Zn2La13 [P-1], neutral lanthanum vacancy (V_La) (site 1 of 7), supercell of 30 atoms, under lanthanum-rich conditions | DFT-r2SCAN | defect formation enthalpy ΔHf: 1.31 eV
B2PSb [R3m], neutral interstitial fluorine atom (F_i), 32-atom supercell, elemental reference states | WC (remark: doubtful: it includes the strain energy of another functional's geometry) | defect formation enthalpy ΔHf: -0.02 eV
InAu2Sb [P-6m2], neutral In-on-Sb antisite, 32-atom cell, from the pure elements | DFT-PBEsol (remark: doubtful) | defect formation enthalpy ΔHf: -0.50 eV
In2GaAl3Sb6 [Pm], neutral Sb vacancy (site 5 of 6), 24-atom cell, from the pure elements | r2SCAN+rVV10 (remark: doubtful: it includes the strain energy of another functional's geometry) | defect formation enthalpy ΔHf: 3.01 eV
ZnTi8Sb2 [P-1], neutral titanium vacancy (V_Ti) (site 3 of 4), 33-atom supercell, elemental reference states | DFT-r2SCAN | defect formation enthalpy ΔHf: 1.58 eV
BiCuBaTe3 [P-1], neutral copper vacancy (V_Cu), 36-atom supercell, elemental reference states | AM05 (remark: doubtful: it includes the strain energy of another functional's geometry) | defect formation enthalpy ΔHf: 0.22 eV
GaRh2YSi [P4/nmm], neutral gallium interstitial (Ga_i), 30-atom supercell, elemental reference states | DFT-r2SCAN | defect formation enthalpy ΔHf: 2.43 eV
TiGe3O8 [P2/m], neutral germanium antisite on the titanium site (Ge_Ti), 48-atom supercell, elemental reference states | DFT (LDA) (remark: doubtful: it includes the strain energy of another functional's geometry) | defect formation enthalpy ΔHf: 4.36 eV